Simulation summary

corundum (aluminum oxide), interstitial hydrogen adjacent to interstitial hydrogen (H_i–H_i), charge -1, spin 1/2, about C1 symmetry, nucleus: Al with 6 O at 1.87 to 2.00 Å and 1 H at 1.91 Å, 1.91 Å from the atom with the most spin by HSE06 (remark: this charge is never the stable one; the isotropic part lacks core polarization) → isotropic ²⁷Al HFCC -28.2 MHz, ²⁷Al anisotropic hyperfine constant b (A∥ = a + 2b) 3.24 MHz